Computed values

When anatase TiO2 co-doped with 1 Gd on Ti and 1 F on O sites per 16 formula units (lowest arrangement found, stress-free, space group Pm, the ideal anatase cell's axes a ≤ b) is calculated with PBEsol on r²SCAN+rVV10 geometries (remark: this method missed its lab check; functionals give different space groups), the high-frequency dielectric constant along a is 6.30, the high-frequency relative permittivity ε∞ in the b direction is 6.48 and the clamped-ion dielectric constant in the c direction is 5.94.
We ran DD-PBE0 on HSE06 geometries on an interstitial Ta atom in α-Al2O3 in R-3c (charge +1, spin 1, about S6 symmetry, nucleus: Ta with 6 O at 2.15 Å and 2 Al at 2.30 Å, part of the defect and with the most spin) (remark: transition-metal guests' couplings missed their lab check; the orbital term is left out, and may be large; the isotropic part lacks core polarization) and found that its ¹⁸¹Ta anisotropic hyperfine parameter b (A∥ = a + 2b) is -16.0 MHz.
We ran r²SCAN+rVV10//rev-vdW-DF2 on *CH3CH → *CH2CH + *H on NiAl(100) (Al-terminated) (remark: not checked against measurements) and found that its reaction energy with each species adsorbed separately is -0.21 eV.
When Cu on Ti's site in rutile TiO2 in P42/mnm (charge -3) is calculated with r2SCAN, the O Bader charge (mean of 2 atoms, 2.0 Å from defect centre) is -1.10 e, the O Bader charge (mean of 4 atoms, 2.1 Å from defect centre) is -1.11 e, the Ti Bader charge (mean of 2 atoms, 2.9 Å from defect centre) is 2.33 e, the O Bader charge (mean of 4 atoms, 3.5 Å from defect centre) is -1.19 e and the Ti Bader charge (mean of 6 atoms, 3.5 Å from defect centre) is 2.31 e.
We ran HSE06 on r²SCAN geometries on a Zn atom (bonded to 4 O; to 6 O without the defect; 2.75 Å from the defect) at an O vacancy holding one H (charge +1; as H on metal; the missing O was bonded to 3 Ga and 1 Zn; nearest metals Ga at 1.7 Å, Ga at 2.1 Å, Ga at 2.3 Å, Zn at 2.8 Å and Ga at 3.5 Å) in amorphous Ga-Zn oxide (Ga:Zn = 5:1) (remark: such values missed their lab check; a learned potential made the glass) and found that its ⁶⁷Zn quadrupole coupling C_Q (eQV_zz/h) is 28.6 MHz.
We ran harmonic transition-state theory on rev-vdW-DF2 on the reaction Ni(CH3CH(CH2)NC(CH3)NCH(CH3)CH3)* → Ni* + CH3CH(CH2)NC(CH3)NCH(CH3)CH3* on Ni/Si-terminated NiSi(010) (axes b < a < c) (remark: this method missed its lab check on barriers; the barrier may be too low, as DFT didn't follow the whole path) and found that its log10(k1/s⁻¹), forward step, T = 200 °C is 0.4, its log10(k1/s⁻¹), forward step, T = 300 °C is 2.5, its log10(k1/s⁻¹), forward step, T = 400 °C is 4.0 and its log₁₀(k_−1/s⁻¹), reverse step, per site with θ = 1 for each reacting adsorbate, T = 300 °C is 2.5.
We ran r²SCAN+rVV10 on r²SCAN geometries on the recoil ejection of Zn(SH) from the surface of zinc-blende ZnS(110), with one H2S for each top Zn, a third of them split into SH and H (kick along the outward normal to the group Zn(SH) as a whole, which has 3 Zn-S bonds to the surface and whose Zn lies 2.71 Å below the highest atom, 1.22 nm² cell at 0 K) (remark: not checked against measurements) and found that its energy to remove a neutral Zn(SH) fragment to infinity without any relaxation is 5.52 eV.
When an O atom (bonded to 1 Ga and 3 Zn; 2.83 Å from the defect) at an O vacancy holding one H (charge -1; as H on metal; the missing O was bonded to 2 Ga and 2 Zn; nearest metals Ga at 1.8 Å, Zn at 2.2 Å, Ga at 2.4 Å, Zn at 3.3 Å and Ga at 3.6 Å) in amorphous In-Ga-Zn oxide (In:Ga:Zn = 1:3:2) is calculated with r2SCAN (remark: such values missed their lab check; a learned potential made the glass; metals trap two of the electrons, and in HSE06 such forms are almost never as stable as charge +1), the ¹⁷O QCC (C_Q) is 2.51 MHz and the EFG asymmetry parameter η is 0.69.